reduced-density amorphous InGaZnO4 (ρ = 5.24 g cm⁻³), O atom (bonded to 1 In, 1 Ga and 1 Zn; 2.83 Å from the defect) at an O vacancy holding one H (charge +1; as H on metal; the missing O was bonded to 2 Ga and 1 Zn; nearest metals Ga at 1.7 Å, Ga at 1.8 Å, Zn at 3.4 Å, Ga at 3.9 Å and In at 3.9 Å) by HSE06 on r2SCAN geometries (remark: such values missed their lab check; a learned potential made the glass) -> ¹⁷O quadrupolar coupling constant C_Q 5.64 MHz
In-Ga-Zn oxide (amorphous, 1:2:1 metal atomic ratio), O atom (bonded to 1 In, 2 Ga and 1 Zn; 3.79 Å from the defect) at interstitial H (charge -1; as a hydroxyl; nearest metals Zn at 2.5 Å, Zn at 2.5 Å, Zn at 2.5 Å, Ga at 3.2 Å and Ga at 3.2 Å) by HSE06 on r2SCAN geometries (remark: such values missed their lab check; a learned potential made the glass; metals trap two of the electrons, and in HSE06 such forms are almost never as stable as charge +1; includes a lasting rearrangement of the glass) -> ¹⁷O quadrupolar coupling constant C_Q 2.14 MHz